| formula | case | functional | remark | quadrupole coupling C_Q of ¹⁷O [MHz] | field-gradient asymmetry η |
|---|---|---|---|---|---|
| amorphous InGaZnO4 of low density (5.24 g/cm³) | O atom (bonded to 1 Ga and 2 Zn at 1.82 to 1.96 Å), defect-free, quenched sample 3 | DFT-r2SCAN | such values missed their lab check; a learned potential made the glass | 4.53 | 0.46 |